* amorphous SiO$_2$ surface with an OH density of 4.1 nm⁻², reaction O-H* + Ge2H6 → O-GeH2(GeH3)* + H2, 1.45 nm² supercell, gas pressure 10 Pa: transition-state theory on rev-vdW-DF2//r2SCAN+rVV10 (remark: not checked against measurements; one patch of a glass that a learned potential made; the slab has a lower form) log10 k in s⁻¹ for the product desorption step at 250 °C 12.7
* rhombohedral IGZO (R3m), aluminum on the indium site (AlIn), ordered cell, neutral defect density 1e20 cm⁻³: r2SCAN + T-matrix and Boltzmann transport (remark: this method missed its lab check; the real, disordered material conducts heat much less well) average defect scattering rate of 0.5 THz phonons from mass contrast alone 0.0087 ns⁻¹, average defect scattering rate of 1 THz phonons from mass contrast alone 0.13 ns⁻¹, average defect scattering rate of 1.5 THz phonons from mass contrast alone 0.64 ns⁻¹, average defect scattering rate of 2 THz phonons from mass contrast alone 1.4 ns⁻¹, average defect scattering rate of 3 THz phonons from mass contrast alone 12 ns⁻¹, average defect scattering rate of 4 THz phonons from mass contrast alone 25 ns⁻¹
* rhombohedral BaTiO3 (R3m), As on Ba's site: r2SCAN with HSE06 band edges ZPL of the conduction-band-to-defect transition (initial charge state +3) 3.50 eV, structural relaxation energy after a defect of charge +3 captures an electron 1.27 eV, average vibrational quantum for electron capture by a centre of charge +3 60 meV, HR factor S, lower limit (e⁻ capture, charge state +3) 21.2, classical barrier for nonradiative electron capture in the +3 charge state 0.98 eV, free-to-bound emission linewidth at room temperature (electron capture in charge state +3) 0.72 eV
* the gas-phase reaction Mo(C6H6)(CO)3 → Mo(C6H6)(CO)2 + CO: r2SCAN-D4//PBE0-D3(BJ) (remark: the same calculation in ωB97M-V missed its lab check) reaction enthalpy Δ$_r$H at T = 298 K 241.8 kJ/mol